Simulation summary

pristine GaAs (110) facet, surface As atom (bonded to H and 3 Ga; 0.4 Å below the adsorbate-free surface's top heavy atom) beside the adsorbed product of the step H2S → SH* + H* (H2S dissociates at a bond to H), coverage 0.74 × 10¹⁴ cm⁻²; PBEsol ΔSCF on r2SCAN+rVV10 geometries (remark: its lab check passed, but had no case like this; its calibration, in a metal, may not carry over; the product may have lower forms); BE(As 3d5/2) relative to E$_{vac}$ of the surface prior to adsorption (single-line experimental calibration): 46.30 eV
pristine InAs (110) facet, surface As atom (bonded to H and 3 In; 0.4 Å below the adsorbate-free surface's top heavy atom) beside the adsorbed product of the step MeOH → OMe* + H* (MeOH dissociates at a bond to H), coverage 0.64 × 10¹⁴ cm⁻²; r2SCAN ΔSCF on r2SCAN+rVV10 geometries (remark: its lab check passed, but had no case like this; its calibration, in a metal, may not carry over; the product may have lower forms); BE(As 3d5/2) relative to E$_{vac}$ of the surface prior to adsorption (single-line experimental calibration): 45.97 eV